## bare Ru(0001), Si atom (in ClSi; bonded to Cl, and to 3 Ru of the surface) of reacted SiH3Cl (split into ClSi (on Ru) and 3 × H (on Ru)), coverage 0.99 per nm²
r²SCAN ΔSCF on r²SCAN+rVV10 geometries results
remark: not checked against measurements; other products may be lower
Si 2p3/2 binding energy shift relative to Si bonded to 3 H and Cl in gas-phase SiH₃Cl, with the work function of the adsorbate-free surface added: -3.24 eV
initial-state part of the Si 2p3/2 shift (relative to Si bonded to 3 H and Cl in gaseous SiH3Cl, after adding the adsorbate-free surface's work function): 0.59 eV
final-state (screening) part of the Si 2p3/2 shift (relative to Si bonded to 3 H and Cl in gaseous SiH3Cl, after adding the adsorbate-free surface's work function): -3.83 eV

## clean (101) face of TiO₂ in the anatase structure, Si atom (in C3H9Si; bonded to 3 C, and to O of the surface) of reacted SiMe3Cl (split into C3H9Si (on O) and Cl (on Ti)), adsorbate coverage of 0.86 per nm²
r²SCAN ΔSCF on r²SCAN+rVV10 geometries results
remark: not checked against measurements; other products may be lower
Si 2p3/2 BE shift referenced to Si attached to 3 C and one Cl in chlorotrimethylsilane vapor: -0.64 eV
initial-state part of the Si 2p3/2 shift (relative to Si bonded to 3 C and Cl in gaseous SiMe3Cl): 0.47 eV
final-state (screening) part of the Si 2p3/2 shift (relative to Si bonded to 3 C and Cl in gaseous SiMe3Cl): -1.11 eV

## uncovered (111) face of rhodium, Si atom (bonded to 4 Cl) of intact adsorbed SiCl4, adsorbate coverage of 1.01 per nm²
RPBE ΔSCF on r²SCAN+rVV10 geometries results
remark: not checked against measurements; at best metastable, as a reacted form is lower
EB(Si 2p3/2) + Φ(adsorbate-free surface) − EB(Si 2p3/2 of Si bonded to 4 Cl in gas-phase SiCl₄): -1.76 eV

## F-terminated amorphous Al₂O₃ (7.2 F nm⁻²), Si atom (bonded to 3 H and N) of intact adsorbed SiH3(NiPr2), adsorbate coverage of 0.90 per nm²
HSE06 ΔSCF on r²SCAN+rVV10 geometries results
remark: not checked against measurements; one small patch, and a learned potential made the glass; the surface is metastable, as it has a lower form; a bond of the surface opens
Si 2p3/2 core-level shift (CLS) referenced to Si coordinated by 3 H and N in gas-phase SiH₃(NiPr₂): 1.42 eV

## hydroxylated m-HfO₂(1̄11) with terminal and bridging OH coverages of 2.3 and 2.3 nm⁻², Si atom (bonded to 3 Cl and Si) of intact adsorbed Si2Cl6, adsorbate coverage of 0.76 per nm²
PBEsol ΔSCF on r²SCAN+rVV10 geometries results
remark: not checked against measurements; partly dissociated, with a bond stretched by over 18%; at best metastable, as a reacted form is lower
Si 2p3/2 binding energy shift relative to Si bonded to 3 Cl and Si in gas-phase Si₂Cl₆: -2.07 eV

## bare Si(100) p(2×2) surface with tilted dimers, Si atom (in C3H9Si; bonded to 3 C, and to Si of the surface) of the adsorbed product of the step SiMe3(NMe2) → SiMe3* + NMe2*, adsorbate coverage of 0.85 per nm²
HSE06 ΔSCF on r²SCAN+rVV10 geometries results
remark: not checked against measurements; the product may have lower forms
Si 2p3/2 core-level shift relative to Si bonded to N and 3 C in gas-phase SiMe3(NMe2): -0.93 eV

## clean RuAl(110) slab, Si atom (bonded to 3 H and N) of intact adsorbed SiH3(NEt2), adsorbate coverage of 1.00 per nm²
PBEsol ΔSCF on r²SCAN+rVV10 geometries results
remark: not checked against measurements; at best metastable, as a reacted form is lower; the hole is probably overscreened in this small cell; a charge-transfer final state, so the main line may lie higher
core-level Si 2p3/2 binding-energy shift (relative to Si bonded to 3 H and N in gaseous SiH3(NEt2), after adding the adsorbate-free surface's work function): -0.50 eV

## amorphous SiO₂ surface with OH at an areal density of 4.1 nm⁻², Si atom (in C4H10OSi; bonded to O and C, and to 2 O of the surface) of the adsorbed product of the step O-H* + O-Si(nPr)(OMe)2* → (O)2Si(nPr)(OMe)* + MeOH (earlier: Si(nPr)(OMe)3 binds at O-H and loses OMe as MeOH), adsorbate coverage of 0.69 per nm²
HSE06 ΔSCF on r²SCAN+rVV10 geometries results
remark: not checked against measurements; one small patch, and a learned potential made the glass; the surface is metastable, as it has a lower form; the product may have lower forms
core-level Si 2p3/2 binding-energy shift (relative to Si bonded to 3 O and C in gaseous Si(nPr)(OMe)3): 1.02 eV

## uncovered (110) face of molybdenum, Si atom (in C4H12NSi; bonded to N and 2 C, and to 2 Mo of the surface) of reacted SiMe3(NMe2) (split into C4H12NSi (on Mo) and CH3 (on Mo)), adsorbate coverage of 0.89 per nm²
PBEsol ΔSCF on r²SCAN+rVV10 geometries results
remark: not checked against measurements; other products may be lower
core-level Si 2p3/2 binding-energy shift (relative to Si bonded to N and 3 C in gaseous SiMe3(NMe2), after adding the adsorbate-free surface's work function): -0.77 eV

## clean NiAl(110) slab, Si atom (bonded to 3 H, and to 2 Ni of the surface) of intact adsorbed SiH3, adsorbate coverage of 1.08 per nm²
PBEsol ΔSCF on r²SCAN+rVV10 geometries results
remark: not checked against measurements
EB(Si 2p3/2) + Φ(adsorbate-free surface) − EB(Si 2p3/2 of Si bonded to 4 H in gas-phase SiH₄): -2.54 eV

## bare (010) surface of NiSi (space group Pnma, b < a and b < c), Si atom (bonded to 4 Cl, and to Si of the surface) of intact adsorbed SiCl4, adsorbate coverage of 0.89 per nm²
PBEsol ΔSCF on r²SCAN+rVV10 geometries results
remark: not checked against measurements; the thin slab distorts; the surface is metastable, as it has a lower form; at best metastable, as a reacted form is lower
EB(Si 2p3/2) + Φ(adsorbate-free surface) − EB(Si 2p3/2 of Si bonded to 4 Cl in gas-phase SiCl₄): -3.40 eV

## β-Si₃N₄(0001) (6.0 NH₂/nm², 6.0 NH/nm²), Si atom (bonded to 2 F, and to N of the surface) of intact adsorbed SiF2, adsorbate coverage of 0.67 per nm²
HSE06 ΔSCF on r²SCAN+rVV10 geometries results
remark: not checked against measurements; at best metastable, as a reacted form is lower
XPS chemical shift of Si 2p3/2 vs. Si bonded to 2 F in SiF₂(g): -4.88 eV